Calculated properties

r2SCAN meta-GGA predicts that B2 CoSc has a modulus of rigidity of 66 GPa and an E of 163 GPa.